1. InMgPt in F-43m: r²SCAN phonon-limited resistivity at 300 K 7 μΩ cm
2. Y4GaPS2 in P2/m: PBEsol phonon-limited resistivity at 300 K 32 μΩ cm
3. W in Im-3m, +1.5% strain applied along the [110] axis: PBEsol phonon-limited resistivity at 300 K 5 μΩ cm; vs experiment: unstrained W (Im-3m): resistivity = 5.51 μΩ cm
4. GaOSc3 in Pm-3m: PBEsol phonon-limited resistivity at 300 K 26 μΩ cm
5. CoGe3Y2 in Cm: PBEsol phonon-limited resistivity at 300 K 81 μΩ cm
6. ReTi2 in P-3m1: PBEsol phonon-limited resistivity at 300 K 22 μΩ cm
7. AgInPtSc in F-43m: r²SCAN (remark: doubtful: two programs disagree under PBEsol) phonon-limited resistivity at 300 K 23 μΩ cm
8. W6MoSn in Pm-3, on the lattice of Nb6MoSn: PBEsol phonon-limited resistivity at 300 K 49 μΩ cm
9. O4Sc4Ti in I4/m: r²SCAN phonon-limited resistivity at 300 K 96 μΩ cm
10. AlMoSi in Fdd2: r²SCAN phonon-limited resistivity at 300 K 33 μΩ cm
11. CoGa2 in P4/mmm: r²SCAN phonon-limited resistivity at 300 K 9 μΩ cm
12. Al2LiTi3 in Cmmm: r²SCAN phonon-limited resistivity at 300 K 38 μΩ cm
13. La3STe2 in P-3m1, under an applied pressure of 6 GPa: PBEsol phonon-limited resistivity at 300 K 28 μΩ cm
14. BaCd2LaZn2 in P-3m1: r²SCAN phonon-limited resistivity at 300 K 102 μΩ cm
15. AgCd in P4/mmm: r²SCAN phonon-limited resistivity at 300 K 4 μΩ cm; vs experiment: AgCd (Pm-3m): resistivity = 6.6 μΩ cm (298 K)
16. LiNi2Si in Fm-3m: r²SCAN phonon-limited resistivity at 300 K 6 μΩ cm
17. Cd3Pd in I4/mmm: r²SCAN phonon-limited resistivity at 300 K 7 μΩ cm
18. Cu2LiY3 in P4/mmm: PBEsol phonon-limited resistivity at 300 K 32 μΩ cm
19. Ge3SiVW in Cm: PBEsol phonon-limited resistivity at 300 K 17 μΩ cm
20. Au2In3Ag in R3m: PBEsol phonon-limited resistivity at 300 K 8 μΩ cm
21. WVRh6 in P-6m2: PBEsol phonon-limited resistivity at 300 K 14 μΩ cm
22. IrMgRuSn in F-43m: r²SCAN phonon-limited resistivity at 300 K 3 μΩ cm
23. PdAgCu in P3m1: r²SCAN phonon-limited resistivity at 300 K 4 μΩ cm
24. B2Mo2W in P4/mbm: r²SCAN phonon-limited resistivity at 300 K 23 μΩ cm